First-principles data

crystal & symmetry & case & functional & formation energy [eV] \\
\hline
HgZnTe2 & Pna21 & neutral Hg vacancy, 32-atom cell, from the pure elements & PET-MAD-S 1.6 (machine-learned potential) & 1.61 \\